First-principles data

Compound, Space group, Case, Functional, Remark, Result
B4As3P, #215, -, GGA-PBEsol, -, density 4.744 g/cc; mean NN distance 2.013 Å; length of lattice vector a 4.712 Å; average distance from P to its 4 nearest neighbors 1.985 Å; average distance from As to its 4 nearest neighbors 2.060 Å
Ge3As2P, C2/m, "sheet, 2 layers", DFT-LDA, -, E_vac − E_CBM 4.28 eV
La2S3, #12, "neutral S interstitial, 30 atoms/cell", r²SCAN, -, largest displacement magnitude among host-lattice atoms 1.176 Å
L11 PtCu, #166, "Au replacing Pt, 1 of 16 replaced", rVV10, doubtful, substitution energy E_sub 0.42 eV
Al3PSb2, #6, "neutral O in an interstitial position, relative to the pure elements, supercell of 48 atoms", HSE, doubtful: it includes the strain energy of another functional's geometry, ΔE_f -2.70 eV
AgGa3As2Se2, #115, "In replacing Ga (next to 2 As and 2 Se), 1 of 12 replaced", SCAN+rVV10, -, calculated occupied-unoccupied gap 0.197 eV
Li4SrAs2, #166, "Si replacing As, 1 of 14 replaced", r²SCAN, -, substitution energy E_sub 3.09 eV
Nb2VMo, F-43m, "(110) surface, 6.7 Å film", HSEsol, -, work function φ 4.80 eV
TaNb3Sn8, P422, -, HSE, -, formation energy per atom -0.11 eV atom⁻¹
V3Au2, I4/mmm, "(110) surface, 4.3 Å film", HSE, -, mean density of states in a window of roughly ±0.2 eV centred on E_F 0.579 states/eV per atom
Ta5Cu, #12, -, HSE12s, -, calculated VBM–CBM gap 0.00 eV
MgPd5Zn2, I4/mmm, "(100) surface, 4.1 Å film", r2SCAN+D3(BJ)+SOC, -, work function φ 4.47 eV